First-principles data

BiGeTe3 (#162) by r²SCAN+D4 => K_0 22 GPa
GaAlS3 (#9) by r²SCAN+rVV10 => rigidity modulus 27 GPa, Young's modulus 67 GPa
HfZrN2 (P63/mmc) by r²SCAN => K_0 263 GPa
PbPo (Fm-3m) by HSE => computed band gap 0.68 eV